formula & system & functional & result \\
\hline
second intermediate in the aqueous cleavage of the Si-O bond of Si(CH2Cl)(OH)2-OSiH3 (a cluster model of a low-k film or a silane's monolayer) by HF with H3O⁺ & 3 further explicit waters, etchant at 1 mol/L, its parts already together, associative path; at this point: adduct & ωB97M-V/SMD//B3LYP-D4 & Si-O Wiberg bond order (bond to the leaving group) 0.40; intrinsic atomic orbital charge on the central Si 1.85 e; intrinsic atomic orbital charge on the leaving O -0.86 e; Si-F Wiberg bond order (new bond) 0.53 \\
second transition state for Si–O bond breaking in aqueous SiO$_2$ etching by H2O with the aid of H$_2$SO$_4$ (cluster model SiF$_3$-OSiH$_3$) & 3 further explicit waters, etchant at 1 mol/L, its parts already together, associative path; at this point: H transfer & ωB97M-V/SMD//B3LYP-D4 & Si-O Wiberg bond order (bond to the leaving group) 0.71; intrinsic atomic orbital charge on the central Si 2.02 e; intrinsic atomic orbital charge on the leaving O -1.02 e \\
3rd TS of Si-O scission in SiO$_2$ wet etching (etchant H$_3$PO$_4$, water solvent, cluster model Si(OH)$_3$-OSiH$_3$) & 3 further explicit waters, etchant at 1 mol/L, associative path; at this point: Si-O breaks & ωB97M-V/SMD//B3LYP-D4 & Si-O Wiberg bond order (bond to the leaving group) 0.18; intrinsic atomic orbital charge on the central Si 1.91 e; intrinsic atomic orbital charge on the leaving O -0.88 e \\
the first transition state in the aqueous cleavage of the Si-O bond of Si(OH)3-OSi(OH)F2 (a cluster model of SiO2) by water & 3 further explicit waters, in pure water, associative path; at this point: Si-O forms and 2 H transfers & ωB97M-V/SMD//B3LYP-D4 & Si-O Wiberg bond order (bond to the leaving group) 0.51; intrinsic atomic orbital charge on the central Si 1.87 e; intrinsic atomic orbital charge on the leaving O -1.04 e; Si-O Wiberg bond order (forming bond) 0.52 \\
first transition state of Si-O bond breaking in the wet etching of SiO$_2$ by aqueous NH$_2$O⁻ (cluster model SiF$_3$-OSi(OH)$_3$) & 3 further explicit waters, etchant at 1 mol/L, associative path; at this point: Si-O forms and H transfer & ωB97M-V/SMD//B3LYP-D4 & Si-O Wiberg bond order (bond to the leaving group) 0.79; intrinsic atomic orbital charge on the central Si 2.05 e; intrinsic atomic orbital charge on the leaving O -1.03 e; Si-O Wiberg bond order (forming bond) 0.25 \\
second transition state for Si–O bond breaking in SiO$_2$ wet etching by aqueous HF with H$_3$O⁺ (cluster model SiF$_3$-OSi(OSiH$_3$)$_3$) & 3 further explicit waters, etchant at 1 mol/L, its parts already together, associative path; at this point: Si-O forms & ωB97M-V/SMD//B3LYP-D4 & Si-O Wiberg bond order (bond to the leaving group) 0.58; intrinsic atomic orbital charge on the central Si 2.04 e; intrinsic atomic orbital charge on the leaving O -0.97 e; Si-O Wiberg bond order (forming bond) 0.06 \\
first transition state in the aqueous cleavage of the Si-O bond of Si(OH)3-OAl(OH)3⁻ (a cluster model of a silicate of Al) by water & 3 further explicit waters, in pure water, associative path; at this point: Si-O forms and 2 H transfers & ωB97M-V/SMD//B3LYP-D4 & Si-O Wiberg bond order (bond to the leaving group) 0.65; intrinsic atomic orbital charge on the central Si 1.86 e; intrinsic atomic orbital charge on the leaving O -1.01 e; Si-O Wiberg bond order (forming bond) 0.50 \\
second intermediate in the aqueous cleavage of the Si-O bond of Si(OSiH3)2F-OSiH3 (a cluster model of SiO2) by water (helped by NH4⁺) & 3 further explicit waters, etchant at 1 mol/L, associative path; at this point: adduct & ωB97M-V/SMD//B3LYP-D4 & Si-O Wiberg bond order (bond to the leaving group) 0.52; intrinsic atomic orbital charge on the central Si 1.90 e; intrinsic atomic orbital charge on the leaving O -0.98 e \\
third transition state in the aqueous cleavage of the Si-O bond of Si(OSi(OH)3)F2-OSi(OH)3 (a cluster model of SiO2) by HF with H3O⁺ & 3 further explicit waters, etchant at 1 mol/L, its parts already together, associative path; at this point: Si-O breaks & ωB97M-V/SMD//B3LYP-D4 & Si-O Wiberg bond order (bond to the leaving group) 0.27; intrinsic atomic orbital charge on the central Si 2.08 e; intrinsic atomic orbital charge on the leaving O -0.86 e \\
first transition state for NH$_3$-assisted hydrolysis of the Si–O bond in Si(OH)$_2$F-OSi(OH)$_3$ (SiO$_2$ cluster model) in aqueous solution & 3 further explicit waters, etchant at 1 mol/L, associative path; at this point: Si-O forms & ωB97M-V/SMD//B3LYP-D4 & Si-O Wiberg bond order (bond to the leaving group) 0.73; intrinsic atomic orbital charge on the central Si 1.94 e; intrinsic atomic orbital charge on the leaving O -1.03 e; Si-O Wiberg bond order (forming bond) 0.22 \\
second intermediate in the aqueous cleavage of the Si-O bond of Si(OCH2CH3)3-OCH2CH3 by water & 3 further explicit waters, in pure water, associative path; at this point: adduct & ωB97M-V/SMD//B3LYP-D4 & Si-O Wiberg bond order (bond to the leaving group) 0.53; intrinsic atomic orbital charge on the central Si 1.83 e; intrinsic atomic orbital charge on the leaving O -0.73 e \\
second intermediate in the aqueous cleavage of the Si-O bond of Si(OSiH3)2F-OSiH3 (a cluster model of SiO2) by HF with H3PO4 & 3 further explicit waters, etchant at 1 mol/L, its parts already together, associative path; at this point: adduct & ωB97M-V/SMD//B3LYP-D4 & Si-O Wiberg bond order (bond to the leaving group) 0.40; intrinsic atomic orbital charge on the central Si 1.97 e; intrinsic atomic orbital charge on the leaving O -0.85 e \\
second intermediate in the aqueous cleavage of the Si-O bond of Si(OSiH3)2(NH2)-OSiH3 (a cluster model of silicon oxynitride) by HF2⁻ & 3 further explicit waters, etchant at 1 mol/L, associative path; at this point: adduct & ωB97M-V/SMD//B3LYP-D4 & Si-O Wiberg bond order (bond to the leaving group) 0.52; intrinsic atomic orbital charge on the central Si 1.86 e; intrinsic atomic orbital charge on the leaving O -1.01 e \\
second transition state in the aqueous cleavage of the Si-O bond of Si(OH)3-OSi(OH)3 (a cluster model of SiO2) by acid hydrolysis with H3O⁺ & 1 further explicit water, etchant at 1 mol/L, associative path; at this point: Si-O breaks and H transfer & ωB97M-V/SMD//B3LYP-D4 & Si-O Wiberg bond order (bond to the leaving group) 0.22; intrinsic atomic orbital charge on the central Si 1.93 e; intrinsic atomic orbital charge on the leaving O -0.84 e \\
the first transition state in the aqueous cleavage of the Si-O bond of Si(NH2)3-OSiH3 (a cluster model of silicon oxynitride) by acid hydrolysis with H3O⁺ & 3 further explicit waters, etchant at 1 mol/L, associative path; at this point: Si-O forms & ωB97M-V/SMD//B3LYP-D4 & Si-O Wiberg bond order (bond to the leaving group) 0.74; intrinsic atomic orbital charge on the central Si 1.81 e; intrinsic atomic orbital charge on the leaving O -1.01 e; Si-O Wiberg bond order (forming bond) 0.09 \\
second intermediate in the aqueous cleavage of the Si-O bond of Si(OH)2-O in the ring Si(OH)2O(SiH2O) (a cluster model of strained SiO2) by water & 3 further explicit waters, in pure water, associative path; at this point: adduct & ωB97M-V/SMD//B3LYP-D4 & Si-O Wiberg bond order (bond to the leaving group) 0.48; intrinsic atomic orbital charge on the central Si 1.86 e; intrinsic atomic orbital charge on the leaving O -1.08 e \\